{"compound": "Mg2ZnP2", "space_group": "P3m1", "system": "gap: G0W0, wavelength: 633, pitch: 285, height: 316", "method": "Meep, on r²SCAN with the gap of G0W0@r²SCAN", "efficiency of one zone of a flat lens at a wavelength of 633 nm [%]": 78.3}
{"compound": "PtTeI2", "space_group": "P21/m", "method": "r²SCAN+rVV10", "shear modulus G [GPa]": 15, "Young's modulus [GPa]": 39}
{"compound": "TmRhGe", "space_group": "Pnma", "method": "r2SCAN meta-GGA", "lowest mode Grüneisen parameter among Γ-point phonons above 50 cm⁻¹": 1.00, "Grüneisen parameter γ of the highest Γ-point mode": 1.81, "frequency shift per unit pressure of the highest Gamma-point phonon [cm⁻¹ per GPa]": 3.14, "highest zone-centre vibrational wavenumber excluding the longitudinal-optical (LO) shift [cm⁻¹]": 235, "pressure derivative of the highest Raman-active phonon frequency [cm⁻¹ per GPa]": 3.14, "bulk modulus K under hydrostatic loading [GPa]": 135}
{"compound": "ErYAl₂O₆", "space_group": "Pmc2₁", "method": "DD-r²SCANH", "remark": "4f levels left out", "calculated electronic band gap [eV]": 8.8}
{"compound": "Sc₃Ir₂Cu", "space_group": "P3̄m1", "method": "r2SCAN meta-GGA", "cell volume per atom [A^3/atom]": 17}
{"compound": "Mg₃Ni₂O₆", "space_group": "C2/m", "method": "r2SCAN meta-GGA", "bulk modulus K [GPa]": 155}
{"compound": "Sr₃Ge₂O₇", "space_group": "I4/mmm", "method": "AMSET without the carriers' screening of phonons (r²SCAN's bands fitted to HSE06's, with spin-orbit coupling)", "μp at 600 K from AMSET [cm2/V·s]": 1, "AMSET power factor S²σ at optimal hole doping at 600 K [μW/(cm K²)]": 3.8, "p-type Seebeck coefficient S (10¹⁹ cm⁻³, 600 K, AMSET) [uV/K]": 578, "figure of merit zT at 600 K and optimal hole doping, using an assumed value of κl": 0.21, "AMSET hole mobility along the second-best axis at 600 K [cm2/V·s]": 1, "polar optical phonon scattering rate of holes in the pure crystal at 600 K [per ps]": 544.8}
{"compound": "NaBiSe₂", "space_group": "R3̄m", "method": "r²SCAN+rVV10 with the gap of HSE06, with independent particles", "extinction coefficient κ of the film at a wavelength of 193 nm": 1.62, "refractive index n of the film at 193 nm": 0.81}
{"compound": "Sr₃Sc₄O₉(022̄7) surface", "space_group": "R3", "method": "r2SCAN meta-GGA", "E_surf [J m⁻²]": 1.2}
{"compound": "VCu", "space_group": "P4/nmm", "method": "r2SCAN meta-GGA", "mass density [g/cm^3]": 7.53, "energy above the lowest-energy combination of other phases [meV atom⁻¹]": 73, "atomisation energy per atom [eV atom⁻¹]": 4.21, "total density of states (TDOS) at EF [per eV per atom]": 0.62}
{"compound": "Zr3Ge2", "space_group": "P4/mbm", "method": "r2SCAN meta-GGA", "line resistivity at 8 nm linewidth and 300 K (square cross-section, r2SCAN with any spin-orbit coupling correction) [uOhm cm]": 48.7, "Drude relaxation time at 300 K (r2SCAN, with any spin-orbit correction) [fs]": 10.4, "electrical resistivity due to phonon scattering at 77 K in the Ziman approximation, using r2SCAN with any correction for spin-orbit interaction [uOhm cm]": 5.83, "r2SCAN plasma frequency [eV]": 3.41, "temperature coefficient of the phonon-limited resistivity at 300 K (r2SCAN, with any spin-orbit correction) [% per K]": 0.366, "ratio of worst-direction to best-direction resistivity in r2SCAN, after any SOC correction": 1.19}
{"compound": "BaPdGe₂", "space_group": "Cmcm", "method": "r2SCAN meta-GGA", "cell volume per atom [A^3/atom]": 24}